Calculated properties

formula; space group; case; theory; work function [eV]
CoSb₂ (cobalt diantimonide); P2₁2₁2, No. 18; (0 0 1) facet, no spin; r2SCAN; 4.5
HfTi₂WC₄(101̄0) surface; P6₃/mmc, No. 194; -; r2SCAN; 4.0
Sr₄Nb₅O₁₅(1 0 0) surface; C2/m, No. 12; -; r2SCAN; 2.9
Lu₂OsAl₃(022̄1) surface; R3̄m, No. 166; -; r2SCAN; 3.8
TmHfN₂(101̄7) surface; R3̄m, No. 166; -; r2SCAN; 2.7
Ca2Rh3Si; R-3m; (20-25) surface; r2SCAN; 3.2
Li₂Rh₃Sn(101̄4) surface; P3̄m1, No. 164; -; r2SCAN+rVV10; 4.1
MoAlSi(1 1 0) surface; I4mm, No. 107; -; r2SCAN; 4.1